Computed values

crystal	space group	method	directional harmonic mean hole mass ⟨1/mh*⟩⁻¹ [mₑ]	GH [GPa]	Young's modulus E in the Hill approximation [GPa]	highest zone-center phonon frequency of the computed cell [cm⁻¹]	mixing energy relative to MgCdZnS3 and MgCdZnSe3 in the Imm2 structure [meV atom⁻¹]	Poisson's ratio (Voigt–Reuss–Hill average)
monoclinic Zn2Cd2Mg2Se5S	C2, No. 5	GGA-PBEsol	0.323	18.63	50.28	327.9	-0.305	0.350